Calculated properties

aqueous MoO2(OH)-OMoO2OH + H3PO4 reaction (Mo–O cleavage, MoO3 cluster model), no further explicit waters, etchant at 1 mol/L, an alternative to the lowest path found, a path on which the metal first binds the new group
functional: r2SCAN-D4/SMD//B3LYP-D4
remark: this method missed its lab check; the metal has fewer neighbors than in many solids, so may react far more easily than its film; the metal may hold too few waters; ωB97M-V's barriers on metals are below measured ones; forms with a further bridge, which can be much lower, were left out
Gibbs energy barrier at 25 °C (largest rise from the reactants or any minimum reached first): 35.4 kJ/mol

AlN (10-10) slab with every top Al bonded to one NH2 and every top N to one H, after swapping 2.2 NH2/nm² for Br, reaction NH2(surface) + HBr(g) → Br(surface) + NH3(g), 0.93 nm² surface cell
functional: HSE06//r2SCAN+rVV10
remark: not checked against measurements
mean reaction energy (from zero up to this coverage): -0.93 eV
mean reaction energy (from 1.1 per nm² up to this coverage): -0.90 eV

rutile tin(IV) oxide [#136], S replacing O (S_O), charge +1, spin 1/2, about C2v symmetry, nucleus: Sn with 5 O at 1.91 to 2.08 Å and 1 S at 2.36 Å, 2.36 Å from the atom with the most spin
functional: HSE06
remark: this charge is never the stable one
net spin on the atom (in its Voronoi cell): -0.005 electrons
net s spin on the atom (in its PAW sphere): -0.003 electrons
net p spin on the atom (in its PAW sphere): -0.005 electrons
net d spin on the atom (in its PAW sphere): -0.003 electrons
net f spin on the atom (in its PAW sphere): 0.001 electrons

a-HfO2 on monolayer WSe2, Hf atom (bonded to 7 O at 2.02 to 2.29 Å; 2.1 Å from the defect's centre; 2.3 Å into the amorphous HfO2 from the interface) at an O dangling bond (backed by one Hf) (charge +1; 0.3 Å into the amorphous HfO2 from the interface) in a stack
functional: PBEsol ΔSCF on HSE06+D3(BJ) geometries
remark: atoms' shifts narrowly missed their lab check; one small model of the interface; includes a wider rearrangement of the stack; atoms move off their sites; the frozen core made Hf's shifts 21% too large in test molecules
core-level Hf 4f binding-energy shift (relative to the same atom without the defect): 0.72 eV
initial-state part of the Hf 4f shift (relative to the same atom without the defect): 0.99 eV
final-state (screening) part of the Hf 4f shift (relative to the same atom without the defect): -0.27 eV

carbon [#227], substitutional Re atom (Re_C), charge state +1, 2 unpaired electrons
functional: r2SCAN
displacement of Re from the lattice site: 0.01 Å

bilayer of α-In2Se3-type Al2Te3 (fourfold side down) on α-In2Se3-type Al2Te3 (fourfold side up) in AcBbA AcCbA stacking, registry given bottom first, anions in caps
functional: HSE06-D3(BJ) on r2SCAN+rVV10 geometries
remark: not checked against measurements; sensitive to the layer spacing, which this method didn't relax
energy relative to AcBbA BaAcB stacking: 139.04 meV per unit cell

bixbyite yttrium sesquioxide, Al replacing Y next to Zr replacing Y (Al_Y–Zr_Y), charge 0, spin 1/2, on the Y site with 6 O at a mean 2.28 Å and the Y site with 6 O at a mean 2.28 Å, about C1 symmetry, nucleus: O with 4 Y at 2.23 to 2.29 Å, 2.27 Å from the atom with the most spin
functional: DD-PBE0 on HSE06 geometries
isotropic ¹⁷O hyperfine coupling a: -15.2 MHz
axial ¹⁷O hyperfine coupling b (A∥ = a + 2b): -3.61 MHz
quadrupole coupling eQVzz/h of ¹⁷O: -0.80 MHz
net spin on the atom (in its Voronoi cell): 0.066 electrons

anatase TiO2(001) hydroxylated to 4.7 terminal OH groups/nm², surface Ti atom (bonded to 5 O, and to Cl of the adsorbate; 1.5 Å below the adsorbate-free surface's top heavy atom) beside the adsorbed product of the step O-H* + TiCl4 → O-TiCl3* + HCl, at a coverage of 0.78/nm²
functional: r2SCAN ΔSCF on r2SCAN+rVV10 geometries
remark: its lab check passed, but had no case like this; the real surface's full reconstruction is left out; the product may have lower forms; less sure, as electrons probably drifted into a level that the hole pulls down; less sure for a transition metal in a compound
core-level Ti 2p3/2 binding-energy shift (relative to the substrate's own line): 0.03 eV
final-state (screening) part of the Ti 2p3/2 shift (relative to the substrate's own line): -0.01 eV